First-principles data

AuSe [C2/m]
functional: vdW-DF2
theoretical VBM–CBM gap: 0.1 eV
experimental value: band gap 0.7 eV (β, bulk)

GdRh2 [Fd-3m]
functional: r²SCANh
local spin moment on Gd: 7.17 μB

fergusonite SmNbO4
functional: r²SCAN+rVV10
volume per atom: 13 Å³/atom

Li2EuGeS4 [I-42m]
functional: revPBE+D3
remark: in its own antiferromagnetic order
total magnetic moment per atom: 0.0 Bohr magnetons per atom